GaP, Sb_P, with 1 × 10²⁰ cm⁻³ of charge-neutral defects by PBEsol (partly with r²SCAN force constants) + T-matrix and Boltzmann transport (remark: the same calculation in r2SCAN missed its lab check) => mean phonon-defect scattering rate from the mass change alone (0.5 THz) 0.019 ns⁻¹, mean phonon-defect scattering rate from the mass change alone (1 THz) 0.41 ns⁻¹, mean phonon-defect scattering rate from the mass change alone (1.5 THz) 3.6 ns⁻¹, mean phonon-defect scattering rate from the mass change alone (2 THz) 34 ns⁻¹, mean phonon-defect scattering rate from the mass change alone (3 THz) 22 ns⁻¹
elementary step SiIOH* + * → SiOH* + I* on tetragonal MoSi2(112) with Si termination by harmonic transition-state theory on r²SCAN+rVV10//rev-vdW-DF2 (remark: the same calculation in rev-vdW-DF2 missed its lab check on barriers) => log10 of the forward rate constant in s⁻¹ (200 °C) 11.1, log10 of the forward rate constant in s⁻¹ (300 °C) 11.4, log10 of the forward rate constant in s⁻¹ (400 °C) 11.5
vacant O site in amorphous In–Ga–Zn oxide (In:Ga:Zn = 1:1:4), averaged over sites by HSE06 (relaxed in HSE06) (remark: a learned potential made the glass; not checked against measurements) => lowest single-hop barrier (charge +2, the vacancy moves) 0.63 eV
CuAl2 (I4/mcm), (211) facet, outer planes as cut: Cu/Al/Al/Al at depths of 0.0/0.2/0.5/0.7 Å, axes: 6.0 × 6.0 × 4.9 Å by optB88-vdW//rev-vdW-DF2 (remark: not checked against measurements) => work function 4.33 eV
H/Si(110) (H-capped everywhere but the reacting site), band of the symmetric Si-H stretch of SiH3 bonded to Si (one mode per cell) at the reacting site after the step SiH3Cl(g) → SiH3* + Cl* (at two bonded surface atoms (bare Si and bare Si)), 1.3 nm² per periodic cell by GGA-PBEsol (remark: the product may have lower forms) => mean length of the stretching bonds 1.501 Å
ZrO2:(La,Mo) in the polar Pca2₁ phase, on 6.25% and 3.12% of cation sites respectively, σ = 0, single SQS configuration, Zr29La2MoO64 by GGA-PBEsol (remark: not checked against measurements) => Hill bulk modulus 182 GPa, Hill shear modulus 91 GPa
the gas-phase reaction Hf(SiH3)Cl3 → Hf(SiH3)Cl2 + Cl by ωB97M-V//PBE0-D3(BJ) (remark: not checked against measurements) => bond dissociation enthalpy at 298 K 523.9 kJ/mol, Gibbs energy of reaction at 298 K and 1 bar 478 kJ/mol, Gibbs energy of reaction at 500 K and 1 bar 446 kJ/mol, Gibbs energy of reaction at 700 K and 1 bar 415 kJ/mol
In-Ga-Zn oxide (amorphous, 3:1:2 metal atomic ratio), O atom (bonded to 3 In at 2.01 to 2.09 Å), non-defective cell, melt-quench realization 4 by LAK on r²SCAN geometries (remark: such values missed their lab check; a learned potential made the glass) => quadrupole coupling C_Q of ¹⁷O 5.04 MHz